First-principles data

Calculations on a neutral vacancy on the selenium sublattice (next to 1 Cd and 3 Zn) in ordered Cd0.4Zn0.6S0.2Se0.8 [C2] (relative to the pure elements, supercell of 40 atoms) with r2SCAN+D3(BJ) yield a defect formation energy of 3.54 eV.
Calculations on TaTe3 [P2_1/m] with optB86b-vdW (remark: doubtful: it includes the strain energy of another functional's geometry) yield a ΔEf of -0.28 eV atom⁻¹.
Calculations on arsenic at the sulfur position (site 2 of 3) in ordered GeS0.375Se0.625 [Pm] (on 1 of 6 sublattice sites) with HSE06 (remark: doubtful: it includes the strain energy of another functional's geometry) yield a substitution energy of 1.43 eV.
With HSE06, we obtain for potassium at the barium position in PtCeBa2O6 [Fm-3m] (on 1 of 6 sublattice sites) a calculated largest spacing between adjacent energy levels near the Fermi level of 3.053 eV and a calculated HOMO-LUMO gap of 0.000 eV.
Calculations on a neutral vacancy on the fluorine sublattice in GaHgRbF6 [P312] (simulation box of 27 atoms) with r2SCAN yield a largest host-atom relaxation distance of 1.055 Å.
Calculations on zirconium at the titanium position in Ti2CrGe2 [P4/mbm] (on 1 of 12 sublattice sites) with r2SCAN yield a lattice parameter a of 6.443 Å, a lattice parameter c of 3.633 Å, an average distance from the dopant site to its 6 nearest neighbors of 2.707 Å and a change in average atomic volume of 1.463 %.
With r2SCAN, we obtain for a (100) thin film of ordered In0.5Ga0.5N (approximately 8 Å in thickness, {11-20}-oriented in the parent hexagonal frame, yttrium in place of the outermost indium) an ionization potential of 3.98 eV.
Calculations on B substituting for N (site 2 of 5) in Zr3Ti5N8 [F222] (1 in 16) with r2SCAN yield a substitution energy of 2.54 eV.
With r2SCAN+D3(BJ)-ATM, we obtain for zirconium at the hafnium position in AlPd6Hf [P4/mmm] (on 1 of 4 sublattice sites) a density of states within about 0.4 eV of the Fermi energy of 0.402 states/eV per atom.
With LDA, we obtain for a neutral N interstitial in ZrPd14Bi [P4/mmm] (32-atom cell, from the pure elements) (remark: doubtful: it includes the strain energy of another functional's geometry) a defect formation energy of 0.76 eV.
With HSE06, we obtain for TiZnBaSe4 [P4/nbm] a calculated smallest valence-to-conduction band gap at the same k-point of 3.065 eV.
With r2SCAN+SOC, we obtain for hafnium at the titanium position in NbTi2Mg [P4/mmm] (on 1 of 16 sublattice sites) (remark: doubtful: it includes the strain energy of another functional's geometry) a substitution energy of 0.08 eV.